Computed values

| compound | functional | slope of the stacking-fault energy [mJ/m² per at.%] | stacking-fault energy of the pure metal [mJ/m²] | volume added per dissolved atom [Å³] |
|---|---|---|---|---|
| Sb solute in Cu | r2SCAN | -7.46 | 51.1 | 11.6 |
| Si solute in Cu | r2SCAN | -5.28 | 51.1 | 0.768 |
| Zr in Cu | r2SCAN | -1.70 | 51.1 | 11.8 |